DFT results

| Formula | Space group | Theory | Vibrational Helmholtz energy A$_{vib}$ at 50 K [meV atom⁻¹] | Vibrational Helmholtz energy A$_{vib}$ at 100 K [meV atom⁻¹] | Vibrational Helmholtz energy A$_{vib}$ at 200 K [meV atom⁻¹] | Vibrational Helmholtz energy A$_{vib}$ at 298 K [meV atom⁻¹] | Vibrational Helmholtz energy A$_{vib}$ at 600 K [meV atom⁻¹] | Vibrational Helmholtz energy A$_{vib}$ at 1000 K [meV atom⁻¹] |
|---|---|---|---|---|---|---|---|---|
| α-Mg$_{2}$V$_{2}$O$_{7}$ | P2$_{1}$/c | r2SCAN | 79 | 78 | 71 | 57 | -18 | -171 |